| Formula | Symmetry | Case | Functional | Remark | Result |
|---|---|---|---|---|---|
| self-trapped hole center in the peroxide configuration (q = +2) in amorphous In-Ga-Zn oxide (3:1:2 cation ratio) | - | on atoms within a few Å of an O site at the top of the valence band, originally bonded to Zn at 1.93 Å, Zn at 1.95 Å, Zn at 2.12 Å, In at 2.22 Å, Fermi level at the conduction band minimum, against the perfect film | HISS | a learned potential made the glass; not checked against measurements, and a related check on crystals missed; one site in one model | formation energy of the defect in the +2 charge state 3.62 eV |
| an isolated pair of neutral Kr and Xe atoms | - | lowest electronic state found, relative to the separate atoms | scalar-relativistic PBE0 | the same calculation in r2SCAN missed its lab check on noble gases' repulsion below 80 eV | interatomic potential energy U(r) at r = 2.2 Å 6.771 eV; interatomic potential energy U(r) at r = 2.4 Å 3.773 eV; interatomic potential energy U(r) at r = 2.6 Å 2.063 eV; interatomic potential energy U(r) at r = 2.8 Å 1.104 eV; interatomic potential energy U(r) at r = 3 Å 0.576 eV; interatomic potential energy U(r) at r = 3.25 Å 0.245 eV |
| 4H-SiC | P6_3mc | boron–boron defect pair (B_C–B_Si), 4H polytype, charge -1, spin 1/2, on the hexagonal site of Si and the quasi-cubic site of C, about Cs symmetry, nucleus: B with 3 C at 1.69 to 1.70 Å, part of the defect, 2.05 Å from the atom with the most spin | HSE06 | in a test radical the isotropic part was over 25% off the all-electron value | smallest-magnitude ¹¹B A-tensor principal component -6.20 MHz; intermediate-magnitude principal value of the ¹¹B hyperfine tensor -6.23 MHz; boron-11 HFC principal value (largest in magnitude) 46.0 MHz; core-polarization correction to the ¹¹B Fermi-contact hyperfine coupling -20.6 MHz |
| orthorhombic HfSi | Pnma | vacancy on the silicon sublattice | r2SCAN | - | relaxation volume V_rel calculated with a supercell of 192 lattice sites -3.1 Å³; distance from the vacancy to the nearest Si atom 2.33 Å |
| a free-standing (101) film of 8 cation layers cut from tetragonal (P42/nmc) HfO2 | - | indexed on a 3.6 × 3.6 × 5.2 Å cell, with 4 × (O replaced by 2 F) on each face per 45 Å² cell | r2SCAN+rVV10 | not checked against measurements; it may have no barrier to the lower form; only metastable | mean bond length of F bound to 3 cations (inside the film) 2.18 Å; mean Bader charge of F bound to 3 cations (inside the film) -0.78 e |
| conversion of Mo(NH)Cl2* and H* to Mo(NH)Cl* and HCl* on the mixed Mo–N termination of β-Mo2N(001) | - | - | r2SCAN+rVV10//rev-vdW-DF2 | the same calculation in rev-vdW-DF2 missed its lab check; the saddle is only one stage's, and another may be higher; DFT didn't follow the whole path | barrier height from the separately adsorbed reactants 2.52 eV |
| wurtzite AlN with Sc on 33.3% of the cation sites | - | (0001) film at +1% biaxial strain, one quasi-random Al32Sc16N48 cell, single domain | r2SCAN | not checked against measurements | piezoelectric coefficient e33 2.79 C/m2; piezoelectric coefficient e31 -0.70 C/m2; piezoelectric coefficient e15 -0.16 C/m2; piezoelectric modulus e31,f of a laterally clamped film -2.62 C/m2 |
| rock salt ZnO with Cd on 16.7% of the cation sites | - | stress-free, one quasi-random Zn40Cd8O48 cell | HSE06 on r2SCAN+rVV10 geometries | not checked against measurements | valence band edge relative to the wurtzite VBM, with levels aligned at the anions 0.22 eV; conduction band minimum relative to that of the wurtzite phase, anion-aligned 0.13 eV |